Calculated properties

When Si replacing Al in sapphire (aluminum(III) oxide) (in the q = -1 charge state) is calculated with PBEsol (remark: rough, as a distortion around the defect is nearly unstable), the on-site IFC of Si (softest axis) is 6.8 eV/Å², the on-site IFC of Si (intermediate axis) is 8.2 eV/Å² and the on-site spring constant k$_{max}$ of silicon in the direction of greatest stiffness is 9.0 eV/Å². We ran PBEsol on Si replacing Ga in gallium monophosphide (in the q = +1 charge state) and found that its onsite force constant Φ$_{ii}$ of the silicon atom along any direction is 13.5 eV/Å². When Si on N's site in wurtzite GaN (P63mc) (charge -1) is calculated with r²SCAN, the on-site IFC of Si (softest axis) is 23.2 eV/Å², the on-site IFC of Si (intermediate axis) is 23.2 eV/Å² and the on-site spring constant k$_{max}$ of silicon in the direction of greatest stiffness is 23.8 eV/Å². When zincblende Ge$_{0.5}$Si$_{0.5}$ (chemically ordered configuration) is calculated with r²SCAN, the onsite force constant Φ$_{ii}$ of the silicon atom along any direction is 13.1 eV/Å². When interstitial Si in zinc-blende InP (F-43m) (charge +2) is calculated with HSE06, the onsite force constant Φ$_{ii}$ of the silicon atom along any direction is 6.8 eV/Å². When Si on Be's site in wurtzite BeO (P63mc) (neutral) is calculated with PBEsol (remark: rough, as a distortion around the defect is nearly unstable), the on-site IFC of Si (softest axis) is 21.5 eV/Å², the on-site IFC of Si (intermediate axis) is 26.0 eV/Å² and the on-site spring constant k$_{max}$ of silicon in the direction of greatest stiffness is 30.1 eV/Å². We ran PBEsol on Si replacing P in zincblende boron monophosphide (in the q = -1 charge state) and found that its onsite force constant Φ$_{ii}$ of the silicon atom along any direction is 20.4 eV/Å². When Si replacing B in cubic boron monoarsenide (#216) (in the q = +1 charge state) is calculated with HSE06, the onsite force constant Φ$_{ii}$ of the silicon atom along any direction is 20.7 eV/Å².